First-principles data

Compound; Theory; Remark; eWF [eV]
amorphous Al2O3–largely disordered RuZr interface, with 4.5 interfacial O atoms per nm²; DFT-r2SCAN; "a learned potential made the glass; this method failed its lab check"; 3.734
amorphous Al2O3–largely disordered Al interface, with 7 interfacial O atoms per nm²; DFT-r2SCAN; "a learned potential made the glass; this method failed its lab check"; 3.436
Y3Ti on amorphous Al2O3; DFT-r2SCAN; "a learned potential made the glass; this method failed a lab check: effective work function on HfO₂"; 3.395
crystalline AuRe on amorphous Al2O3 with 7 O/nm² between them; DFT-r2SCAN; "a learned potential made the glass; this method failed its lab check"; 6.315